First-principles data

PET-OMAD-S (machine-learned potential) predicts that BaPd$_{2}$P$_{2}$ (#139) has a VRH shear modulus G of 44.18 GPa, an aggregate Young's modulus Y (VRH) of 116.2 GPa, an elastic constant C$_{11}$ of 147.7 GPa, an elastic constant C$_{12}$ of 80.22 GPa, an elastic constant C$_{13}$ of 84.94 GPa and an elastic constant C$_{33}$ of 148.6 GPa.
PBEsol predicts that CuAu-ordered InGaP$_{2}$ ((001) biaxial strain, ε = -2%) has a volume per atom of 22.2 A^3/atom.
PET-OMat-S (machine-learned potential) gives TiW$_{2}$ (#164) a volume per atom of 16.1 A^3/atom.
PET-OMAD-S+D3(BJ) (machine-learned potential) predicts that zinc silicon nitride (#156) (remark: without LO-TO splitting) has a top zone-centre optical mode of 1017 cm-1.
r2SCAN gives D022 vanadium trialuminide (#139) a volume per atom of 14.4 A^3/atom.
PBEsol predicts that HfZr3N4 (I4/mmm) has a N(E) within ~0.2 eV of E$_{F}$ of 0.308 states/eV per atom, a VRH shear modulus G of 162.3 GPa, an aggregate Young's modulus Y (VRH) of 406.7 GPa, an elastic constant C$_{11}$ of 597.2 GPa, an elastic constant C$_{12}$ of 114.1 GPa and an elastic constant C$_{13}$ of 112.4 GPa.
PET-OMAD-S (machine-learned potential) predicts that Mg8Si3Ge (Pm-3m) has a VRH shear modulus G of 39.97 GPa, an aggregate Young's modulus Y (VRH) of 95.23 GPa, a highest Γ-point phonon frequency of the simulation cell of 317.2 cm-1, a mixing energy relative to Mg$_{2}$Si and Mg$_{2}$Ge in the Fm-3m structure of 0.327 meV per atom, a Poisson's ratio (Voigt–Reuss–Hill average) of 0.191 and a longitudinal sound velocity v$_{l}$ (polycrystalline) of 6.749 km/s.
PBEsol predicts that Li$_{4}$H$_{3}$I (#221) has a D$_{calc}$ of 2.111 g/cm3, a ⟨d$_{NN}$⟩ of 2.494 Å, an a-axis length of 4.987 Å, a mean nearest-neighbour (NN) distance of hydrogen for a coordination number of 6 of 2.494 Å and a mean nearest-neighbour (NN) distance of iodine for a coordination number of 6 of 2.494 Å.